DFT results

With r²SCAN with HSE06 band edges, we obtain for a Ga atom occupying a Ge lattice site (Ga_{Ge}) in alpha-quartz germanium(IV) oxide (P3_121, No. 152) (remark: this method missed its lab check) a maximum stable charge state of 3 e and a lower limit of the stable charge states of -1 e.
With transition-state theory on r²SCAN+rVV10, we obtain for the reaction Ru(PhEt)(Et-chd) → Ru(PhEt)* + Et-chd* (Ru(PhEt)(Et-chd) = (1-ethyl-1,4-cyclohexadiene)(ethylbenzene)ruthenium) at a full inhibitor layer of butanethiol (bound by BuSH → C4H9S* + ½ H2; 5.6 per nm²), less one molecule per cell, on pristine (100) surface of TiN (1.78 nm² supercell, gas pressure 10 Pa) (remark: not checked against measurements; a structure isn't fully relaxed; from a constrained structure, not a true saddle; the reference layer relaxed to a lower form; with estimated vibrations) a log10(A / s⁻¹) for the reaction from the adsorbed state at 250 °C of 13.9 and a log10(k/s⁻¹) from the adsorbed state at 250 °C of -30.5.